First-principles data

alpha-germanium telluride, Ni incorporated on the Ge sublattice (NiGe)
functional: HSE06 hybrid DFT
remark: a charge may not be stable; a further charge may be stable; this method missed its lab check
highest stable charge: 0.00 e
lowest stable charge: -2 e

monoclinic zirconia (space group P2₁/c, #14), Pt incorporated on the Zr sublattice (PtZr)
functional: HSE06 hybrid DFT
remark: a charge may not be stable; the carriers may be the host's own
highest stable charge: 2 e

GeSi3 (space group P-4m2), Fe on Si's site, an ordered alloy, on the 2g site with 2 Si + 2 Ge neighbours at a mean 2.38 Å
functional: HSE06 hybrid DFT
remark: a further charge may be stable; this method missed its lab check
highest stable charge: 0.00 e
lowest stable charge: -1 e

zinc-blende GaSb (space group F-43m), Mg on Ga's site
functional: r²SCAN+rVV10 with HSE06 band edges
remark: this method missed its lab check
highest stable charge: 0.00 e
lowest stable charge: -1 e

HfSiO4 (space group I41/amd), Al on Si's site
functional: DD-RSH-CAM
remark: a lower state may be missing; the carriers may be the host's own; a charge may not be stable; a further charge may be stable; this method missed its lab check
highest stable charge: 1 e

ferroelectric lithium tantalate (space group R3c, #161), B incorporated on the O sublattice (BO)
functional: r²SCAN with HSE06 band edges
remark: a further charge may be stable
highest stable charge: 5 e
lowest stable charge: 2 e

alpha-Ga2O3 (space group R-3c), Al on Ga's site
functional: DD-RSH-CAM
remark: the carriers may be the host's own; a charge may not be stable
highest stable charge: 2 e

zinc-blende boron phosphide, Sn incorporated on the P sublattice (SnP)
functional: HSE06 hybrid DFT
remark: a further charge may be stable; not checked against measurements
highest stable charge: 0.00 e
lowest stable charge: -1 e